crystal & space group & method & result \\
\hline
LaSbS₃ & Pnma & r²SCAN & mean La Bader volume 21.2 Å³; mean Sb Bader volume 20.1 Å³; mean S Bader volume 25.8 Å³ \\
Cs₂NaInP₂ & Ibam & r2SCAN+rVV10 & hole effective mass along a 0.56 mₑ; m_h* along c 2.0 mₑ; effective hole mass parallel to b 3.7 mₑ \\
CaCu₄Al₈ & I4/mmm & r²SCAN & elastic stiffness constant C11 201 GPa; elastic stiffness constant C12 60.5 GPa; elastic stiffness constant C13 52.9 GPa; elastic stiffness constant C33 212 GPa; elastic stiffness constant C44 71.9 GPa; elastic stiffness constant C66 78.6 GPa \\
Sc₆NiAl₂ & P-62m & r²SCAN & Fermi-level DOS projected onto Sc 3d orbitals (per eV per Sc atom) 0.83; Fermi-level DOS projected onto Ni 3d orbitals (per eV per Ni atom) 0.22; Fermi-level DOS projected onto Al 3p orbitals (per eV per Al atom) 0.30 \\
Sr2Zn & C2/m & r²SCAN & ΔE_f -0.11 eV per atom \\
CuMoO4 & P-1 & r²SCAN & first-neighbor distance r(Mo–O) 1.70 Å; first-neighbor distance r(Cu–O) 1.89 Å \\
Sr₂AlIrO₆ & Fm-3m & r²SCAN & first-neighbor distance r(Al–O) 1.89 Å; first-neighbor distance r(Ir–O) 1.96 Å; first-neighbor distance r(Sr–O) 2.73 Å \\
La8Si3Te4S & R-3m & r2SCAN+rVV10 & interband part of Im ε(ω) at a photon energy of 3 eV 8.4; interband part of Im ε(ω) at a photon energy of 5 eV 8.3 \\
WMo₂Te₂Se₂S₂ & P3m1 & r2SCAN+rVV10 & ΔE_f -0.59 eV per atom \\
K₂LiInMo₃O₁₂ & P2₁ & r²SCAN & elastic stiffness constant C44 27.1 GPa; elastic stiffness constant C55 16.8 GPa; elastic stiffness constant C66 23.4 GPa; elastic stiffness constant C15 5.5 GPa; elastic stiffness constant C25 5.7 GPa; elastic stiffness constant C35 7.7 GPa \\
TlTh₂(PO₄)₃ & C2/c & r²SCAN & ΔE_f -3.01 eV per atom \\
TiTa₂Cr & P4/mmm & r²SCAN & bare intraband plasma frequency ħω_p 5.81 eV; minimum unscreened plasma energy over polarizations 4.29 eV; lowest plasmon energy 20.21 eV; absorptance averaged over the solar spectrum in the opaque limit 39 %; T_lum (film thickness 10 nm) 21 %; hyperbolic bandwidth 0.00 eV \\
Rh₆In₂Sn₃B₂ & P-62m & r²SCAN & ΔE_f -0.47 eV per atom \\
Fr₃PaSe₄ & Cmmm & r2SCAN+rVV10 shifted to the HSE06 gap & n (E ∥ a, λ = 589 nm) 2.23; n_b(589 nm) 2.49; RI at 589 nm (along c) 2.44 \\
Ba₂CdB₆O₁₂ & R-3 & r²SCAN & m_e* (∥ ab) 0.65 mₑ; effective mass of electrons along the crystallographic c axis 0.45 mₑ \\
SrFeTi(PO₄)₃ & R3c & r2SCAN+U shifted to the HSE06 gap & RI at 589 nm (polarization ⊥ c) 1.80; RI at 589 nm (along c) 1.83 \\